DFT results

Task: estimate the HSEsol result for 4H-Ge [P63/mmc] (+2% uniaxial strain along [0001]).
Answer: calculated minimum direct energy gap 0.483 eV

Task: estimate the MS1 result for Nb [Im-3m] (+5.4% shear strain between [110] and [001]) (remark: doubtful: the k-mesh, or the interpolation on it, may be too coarse).
Answer: strain energy per atom 2.694 meV per atom and shearing stress (τ) 0.808 GPa

Task: estimate the HSE06+D3 result for C$_3$H$_3$N$_7$O$_3$ [P$\bar{1}$] ((100) biaxial strain, ε$_∥$ = +1.6%, ε$_⊥$ = 0).
Answer: average nearest-neighbor distance 1.192 Å, minimum first-shell distance around H 1.026 Å and distance from hydrogen to the furthest atom in its first coordination sphere 1.090 Å

Task: estimate the r²SCAN result for AgBiCuO$_3$ [Pc].
Answer: E$_{form}$ -0.71 eV/atom

Q: What does HSE give for alpha-NbO$_2$ [I4$_1$/a] (applied [001]–[110] shear of +1.2%)?
A: The lowest optical-branch frequency at the BZ center (negative for an imaginary mode) is 75.39 cm^-1.

Task: estimate the r²SCAN result for W$_2$Zr$_5$ [R$\bar{3}$m].
Answer: volume 20.7 A^3/atom

Q: What does LAK give for CsPbI3 [Cmcm] (on the lattice of TlPbI3) (remark: doubtful)?
A: The hole eff. mass (directional harmonic avg.) is 0.553 mₑ.

Q: What does HSE06+D3 give for Hf$_2$Se$_6$Ti [C2/m]?
A: The lattice constant a is 14.09 Å, the unit-cell edge length b is 3.676 Å, the lattice parameter c is 8.942 Å, the crystallographic density D$_x$ is 6.623 g/cm^3, the average nearest-neighbor distance is 2.598 Å and the cell angle beta (conventional cell) is 107.9 degrees.